First-principles data

formula	symmetry	method	result
CsTl2BiF6	P21/c	r²SCAN	mean Bader charge (Cs) 0.92 e; mean Bader charge (Tl) 0.86 e; mean Bader charge (Bi) 2.21 e; mean Bader charge (F) -0.81 e
NaBaNiH3	P63/mmc	r²SCAN	mean Bader charge (Na) 0.81 e; mean Bader charge (Ba) 1.22 e; mean Bader charge (Ni) -0.23 e; mean Bader charge (H) -0.60 e
tetragonal TaVPd	P4/nmm, tetragonal	r²SCAN	mean Bader charge (Ta) 0.49 e; mean Bader charge (V) 0.29 e; mean Bader charge (Pd) -0.79 e
tetragonal Au<sub>5</sub>As	P4/mmm, tetragonal	r²SCAN	mean Bader charge (Au) -0.02 e; mean Bader charge (As) 0.12 e
orthorhombic EuYPd<sub>2</sub>	Amm2, orthorhombic	r²SCAN	mean Bader charge (Eu) 1.24 e; mean Bader charge (Y) 1.66 e; mean Bader charge (Pd) -1.45 e
orthorhombic CuGaSeS	I2<sub>1</sub>2<sub>1</sub>2<sub>1</sub>, orthorhombic	r²SCAN	mean Bader charge (Cu) 0.48 e; mean Bader charge (Ga) 1.18 e; mean Bader charge (Se) -0.75 e; mean Bader charge (S) -0.91 e
tetragonal LaIn<sub>2</sub>Ga<sub>2</sub>	I4/mmm, tetragonal	r²SCAN	mean Bader charge (La) 1.40 e; mean Bader charge (In) -0.11 e; mean Bader charge (Ga) -0.59 e
monoclinic LiAc<sub>2</sub>IrO<sub>6</sub>	P2<sub>1</sub>/c, monoclinic	r²SCAN	mean Bader charge (Li) 0.91 e; mean Bader charge (Ac) 2.29 e; mean Bader charge (Ir) 1.94 e; mean Bader charge (O) -1.24 e
tetragonal Pt<sub>4</sub>Cu<sub>15</sub>Au	P4/mmm, tetragonal	r²SCAN	mean Bader charge (Pt) -0.69 e; mean Bader charge (Cu) 0.22 e; mean Bader charge (Au) -0.57 e
orthorhombic Y<sub>7</sub>In<sub>3</sub>C<sub>2</sub>	Cmmm, orthorhombic	r²SCAN	mean Bader charge (Y) 1.54 e; mean Bader charge (In) -1.99 e; mean Bader charge (C) -2.40 e
cubic Cs<sub>2</sub>SrMgI<sub>6</sub>	Fm-3m, cubic	r²SCAN+rVV10	mean Bader charge (Cs) 0.87 e; mean Bader charge (Sr) 1.52 e; mean Bader charge (Mg) 1.69 e; mean Bader charge (I) -0.82 e
BaNiIn4	Cmcm	r²SCAN	mean Bader charge (Ba) 1.12 e; mean Bader charge (Ni) -0.61 e; mean Bader charge (In) -0.13 e
tetragonal CaGa<sub>2</sub>Bi	P4/mmm, tetragonal	r²SCAN	mean Bader charge (Ca) 1.34 e; mean Bader charge (Ga) -0.30 e; mean Bader charge (Bi) -0.73 e
tetragonal MnAu<sub>3</sub>Zn<sub>4</sub>	I4/mmm, tetragonal	r²SCAN	mean Bader charge (Mn) 0.70 e; mean Bader charge (Au) -0.79 e; mean Bader charge (Zn) 0.42 e
orthorhombic LaIrAl	Pnma, orthorhombic	r²SCAN	mean Bader charge (La) 1.33 e; mean Bader charge (Ir) -2.77 e; mean Bader charge (Al) 1.44 e
rhombohedral Li<sub>2</sub>LaAtO<sub>6</sub>	R-3, rhombohedral	r²SCAN	mean Bader charge (Li) 0.90 e; mean Bader charge (La) 2.27 e; mean Bader charge (At) 3.35 e; mean Bader charge (O) -1.24 e